At the r2SCAN level, SnPb4Si3 (Amm2) shows an average DOS within approximately ±0.4 eV of the Fermi level of 0.367 states/eV per atom and a highest zone-center phonon frequency of the computed cell of 434.9 cm^-1.
According to SCAN, rhombohedral intermetallic Ca2Mg3Ga (R-3m, no. 166) has an average DOS within approximately ±0.4 eV of the Fermi level of 0.585 states/eV per atom.
At the SOGGA level, NiPtTe10 (C2/m) shows an average DOS within approximately ±0.4 eV of the Fermi level of 0.446 states/eV per atom and an E_mix (ref. PtTe5 and NiTe5, both P2/m) of 2.807 meV per atom.
At the PBEsol level, HfTiGe (Ima2) shows an average DOS within approximately ±0.4 eV of the Fermi level of 0.575 states/eV per atom, an arithmetic mean of the Voigt and Reuss shear moduli of 97.27 GPa, a Young's modulus E in the Hill approximation of 236.9 GPa, a highest zone-center phonon frequency of the computed cell of 300.6 cm^-1, an E_mix (ref. Hf2Ge and Ti2Ge, both I4/mcm) of 25.92 meV per atom and a ν_VRH of 0.218.
At the HSE06 level, Hf4SnPbAs6 (I-42m) (+0.8% biaxial strain in the (100) plane) (remark: doubtful) shows an average DOS within approximately ±0.4 eV of the Fermi level of 0.353 states/eV per atom.
At the r2SCAN+rVV10 level, RuPdO4 (Cmmm) shows an average DOS within approximately ±0.4 eV of the Fermi level of 0.568 states/eV per atom.
At the PBEsol level, orthorhombic intermetallic Ba3SrZnAu (Pmm2, no. 25) shows an average DOS within approximately ±0.4 eV of the Fermi level of 1.182 states/eV per atom and a highest zone-center phonon frequency of the computed cell of 103.2 cm^-1.
At the optB86b-vdW level, MgSc2Hf (Cmmm) shows an average DOS within approximately ±0.4 eV of the Fermi level of 1.095 states/eV per atom.
At the PBEsol level, rhombohedral copper nickel tin antimonide (Cu4Ni2Sn3Sb3) (R32, no. 155) (+3% biaxial strain parallel to (11-20), zero out-of-plane strain) shows an average DOS within approximately ±0.4 eV of the Fermi level of 0.431 states/eV per atom, an energy difference ΔE with respect to the unstrained lattice of 21.34 meV per atom and a direction-averaged in-plane stress σip (positive for tension) of 5.824 GPa.
According to v2-sregTM, ZrAuAl (P-6m2) (remark: doubtful: the cell's symmetry or starting geometry may have kept it from a lower structure) has an average DOS within approximately ±0.4 eV of the Fermi level of 0.600 states/eV per atom.
At the LDA level, monoclinic calcium indium bismuth antimonide (CaIn4BiSb) (Cm, no. 8) shows an average DOS within approximately ±0.4 eV of the Fermi level of 0.465 states/eV per atom.
At the AM05 level, cubic yttrium indium bismuth carbide (Y6InBiC2) (Fm-3m, no. 225) shows an average DOS within approximately ±0.4 eV of the Fermi level of 0.459 states/eV per atom.
At the optB86b-vdW level, orthorhombic Cd1 In2 La3 Mg3 Sc3 (Imm2, no. 44) shows an average DOS within approximately ±0.4 eV of the Fermi level of 0.934 states/eV per atom.
According to LDA, orthorhombic intermetallic TaVNi6 (Cmmm, no. 65) has an average DOS within approximately ±0.4 eV of the Fermi level of 0.625 states/eV per atom and an E_mix (ref. TaNi3 and VNi3, both I4/mmm) of 13.11 meV per atom.
According to LDA, trigonal iron cobalt telluride (FeCoTe2) (P-3m1, no. 164) has an average DOS within approximately ±0.4 eV of the Fermi level of 1.077 states/eV per atom and a highest zone-center phonon frequency of the computed cell of 236.5 cm^-1.
At the HSE12 level, orthorhombic hafnium indium nitride (Hf3InN) (Cmcm, no. 63) shows an average DOS within approximately ±0.4 eV of the Fermi level of 0.334 states/eV per atom.